DFT results

When the neutral point defect Sc<sub>Ga</sub> (site 2 of 3) in Sc<sub>6</sub>InGa<sub>5</sub> (Immm) (24-atom supercell) is calculated with HISS, the electronic density of states near the Fermi level (within about 0.4 eV) is 0.507 states/eV per atom. When C40 TaSi2 (P6422) is calculated with WC, the electronic density of states near the Fermi level (within about 0.4 eV) is 0.302 states/eV per atom.